Calculations on InGa3S6 (space group P1) with PET-OMat-S+D3(BJ) (machine-learned potential) (remark: doubtful: the cell and its end members may not have kept one structure) yield an E_mix (ref. Ga2S3 and In2S3, both Cc) of 4.463 meV per atom.
Calculations on InGaS3 (space group Cc, #9) with PET-OMat-S+D3(BJ) (machine-learned potential) (remark: doubtful: the cell and its end members may not have kept one structure) yield an E_mix (ref. Ga2S3 and In2S3, both Cc) of 16 meV per atom.